formula	space group	functional	calculated band-gap energy [eV]
MgCd3Se4	Pmm2	CAM-B3LYP	4.49
SrSe3	Pc	HSE06	1.46
ZnSc2SnN4	I-4	AM05	2.15
Mn2FeSn3	Cmmm	HSE06	0.00
MgS	R3m	PBEsol	3.31
VWTi2Si4	Pmm2	HSE06	0.00
GaAl6N4As3	R3m	HSE06	0.00
Li2AcBS4	I-42m	HSE06	2.83